ZrGe2 (space group P6222); rSCAN; formation energy from the elements: -0.52 eV per atom
TaMoNiGa5 (space group Pmm2); r2SCAN; formation energy from the elements: -0.22 eV per atom
Fe14AlSn (space group Cmmm), +1% biaxial strain in the (010) plane; PBEsol; N(E) within ~0.4 eV of EF: 0.938 states/eV per atom; spin polarization near the Fermi level: -3.97 %; maximum local spin moment: 2.391 μ_B; strain energy Es: 2.284 meV atom⁻¹; average in-plane stress (tensile positive): 3.313 GPa
Ga4S4SeTe (space group C2/m); WC; N(E) within ~0.2 eV of EF: 0.426 states/eV per atom
Sn2GeSeTe2 (space group P3m1), -1% isotropic strain within the (0001) plane; HSE06; calculated energy gap: 0.42 eV
SrPd2Si2 (space group P4/nmm), shear strain of +2.25% between the [001] and [110] directions; r2SCAN; mean nearest-neighbour (NN) spacing: 2.623 Å; distance from strontium to the closest atom in its first coordination shell: 3.250 Å; longest Sr–neighbour distance in the first coordination sphere: 3.792 Å
Sn3SiC (space group Ima2), at p = 4 GPa; r2SCAN; calculated energy gap: 0.00 eV
BeZnTe2 (space group Pna21); r2SCAN; formation energy from the elements: -0.51 eV per atom